DFT results

When ordered CdSe0.5Te0.5 (R3m, rhombohedral) (+3% biaxial strain in (0001), no Poisson relaxation) is calculated with PBE, the mean distance to the nearest neighbour is 2.788 Å, the shortest distance from Cd to its first shell of neighbours is 2.712 Å and the longest distance from Cd to its first shell of neighbours is 2.899 Å.